DFT results

At the r2SCAN+rVV10 level, OsRb$_{2}$Br$_{6}$ (No. 139) shows a conduction-band density-of-states effective mass of 7.4 mₑ, a CB effective density of states at 300 K of 5.1e+20 cm⁻³, an energy distance to the next-lowest conduction band with the same spin orientation of 0.00 eV, a hole effective mass of 2.1 mₑ, a density of states effective mass of holes of 3.2 mₑ and a 300 K effective density of valence-band states N$_{V}$ of 1.5e+20 cm⁻³. At the r2SCAN+U level, TaMnLi$_{3}$O$_{6}$ (No. 5) shows a conduction-band density-of-states effective mass of 3.2 mₑ, a CB effective density of states at 300 K of 1.4e+20 cm⁻³, an energy distance to the next-lowest conduction band with the same spin orientation of 0.21 eV, an absolute energy difference between the majority- and minority-spin conduction band edges of 0.97 eV, a hole effective mass of 3.3 mₑ and a density of states effective mass of holes of 3.3 mₑ.